DFT results

transition-state theory on rev-vdW-DF2//r²SCAN+rVV10 (no better than guessing on published processes) gives the initial uptake of tricarbonyl(cycloheptatriene)molybdenum after the inhibitor pyridine (100 Pa; a full layer wherever it stays) on clean Mo(110) vs. a-Si<sub>3</sub>N<sub>4</sub> bearing 4.3 NH<sub>2</sub>/nm² and 4.3 NH/nm² (precursor at 10 Pa) (remark: this method missed its lab check on sticking probabilities; first steps on ideal surfaces, not a film's selectivity; one patch of a glass that a learned potential made; the slab has a lower form; this approach missed its lab check on selectivity; uptake on Mo(110) is rough) a lg of the substrate-to-substrate uptake rate ratio, Mo(110) divided by Si<sub>3</sub>N<sub>4</sub>, T = 150 °C of -24.5, a lg of the substrate-to-substrate uptake rate ratio, Mo(110) divided by Si<sub>3</sub>N<sub>4</sub>, T = 250 °C of -20.2 and a lg of the substrate-to-substrate uptake rate ratio, Mo(110) divided by Si<sub>3</sub>N<sub>4</sub>, T = 350 °C of -17.2.